## BaAg2Te2(001) (Pnma), outermost layer Te, subsurface Ag
r²SCAN+rVV10 results
E_surf: 0.69 J m-2

## rock-salt SrO(210) (Fm-3m), outermost layer SrO, subsurface SrO
r²SCAN results
E_surf: 0.99 J m-2

## Ba3AgUS6(01-12) (R-3c), outermost layer a half layer of BaAg, subsurface S
r²SCAN+rVV10 results
E_surf: 0.68 J m-2

## tetragonal SrSi2(112), outermost layer Si, subsurface Sr
r²SCAN results
E_surf: 0.62 J m-2

## In2AlN3(310) (Cmc2_1), outermost layer N, subsurface In
r²SCAN results
E_surf: 1.72 J m-2

## SrPt4Ag (F-43m), (110) surface, ending in half a plane of Pt over SrPt2Ag
r²SCAN results
E_surf: 1.41 J m-2

## SrNiC2(100) (Amm2), outermost layer a half layer of Sr, subsurface NiC2
r²SCAN results
E_surf: 1.24 J m-2

## CaAu(110) (Cmcm), outermost layer Au, subsurface Ca
r²SCAN results
E_surf: 0.86 J m-2